Calculations on Pt<sub>4</sub>O<sub>4</sub>SeS<sub>3</sub> (P3m1) with rVV10 yield a formation energy per atom of -0.47 eV atom⁻¹.
Calculations on 1T-TiSe<sub>2</sub> with SCAN (remark: doubtful: it includes the strain energy of another functional's geometry) yield a formation energy per atom of -1.26 eV atom⁻¹.
Calculations on an ultrathin sheet of ordered W<sub>0.5</sub>Mo<sub>0.5</sub>O<sub>3</sub> (Pm) (1L) with rev-vdW-DF2 yield a formation energy per atom of -2.12 eV atom⁻¹.
With DFT (LDA), we obtain for an ultrathin sheet of BiSbSeTe<sub>2</sub> (R3m) (1L) (remark: doubtful: it includes the strain energy of another functional's geometry) a formation energy per atom of -0.16 eV atom⁻¹.
Calculations on corundum-type Lu<sub>2</sub>S<sub>3</sub> with DFT-PBEsol yield a formation energy per atom of -2.05 eV atom⁻¹.
With DFT (LDA), we obtain for a sheet of ZrSnS2Se2 (Pm) (1 layer) (remark: doubtful: it includes the strain energy of another functional's geometry) a formation energy per atom of -0.86 eV atom⁻¹.
Calculations on SSb4SeTe4 (Pm, #6) with DFT (LDA) yield a formation energy per atom of -0.15 eV atom⁻¹.
Calculations on Mg<sub>2</sub>Cd<sub>2</sub>HgSe<sub>5</sub> (C2) with WC (remark: doubtful: it includes the strain energy of another functional's geometry) yield a formation energy per atom of -0.74 eV atom⁻¹.